1. GaAlBP3 in Cm: PBEsol mean electron effective mass 0.34 m_e
2. SrTiIrGa in F-43m, No. 216: SCAN mean electron effective mass 0.92 m_e
3. La₂TaNbO₈ in C2, No. 5, ε_biax = -1.6% in the (100) plane: TASK mean electron effective mass 3.25 m_e
4. K2TeAt6 in I4/m: OFR2 mean electron effective mass 0.48 m_e
5. Cs₂Pt₄SeS₅ in Cm, No. 8: PBEsol mean electron effective mass 0.47 m_e
6. InLiO2 in P63/mmc, on the lattice of YLiO2: AM05 mean electron effective mass 0.30 m_e
7. Li₂HCl in R-3m, No. 166, (0001)-plane biaxial strain: +3%, cell clamped out of plane: WC mean electron effective mass 0.48 m_e
8. NaSbTe₂ in R3m, No. 160: PBEsol mean electron effective mass 0.13 m_e
9. PbBeZn₂Te₄ in P3m1, No. 156: HSE12 mean electron effective mass 0.74 m_e
10. Mg₃Cd₂ZnTe₆ in P-4m2, No. 115: PBEsol mean electron effective mass 0.12 m_e
11. strontium metaniobate in P-31m, No. 162, ε_biax = -1.6% in the (0001) plane: HSE06 mean electron effective mass 1.38 m_e
12. Cd₆S₅Te in R3, No. 146, +0.5% strain applied along the [1-100] axis: HSE06 mean electron effective mass 0.16 m_e